cubic hafnium nitride (HfN) (Fm$\bar{3}$m), sheared along [110] on (001), cell otherwise free to relax by r2SCAN meta-GGA → small-strain shear modulus 133 GPa
hexagonal tantalum nitride (TaN) (P$\bar{6}$m2), WC-type crystal, [1$\bar{1}$00] shear loading on (0001), cell otherwise free to relax by r2SCAN meta-GGA → small-strain shear modulus 251 GPa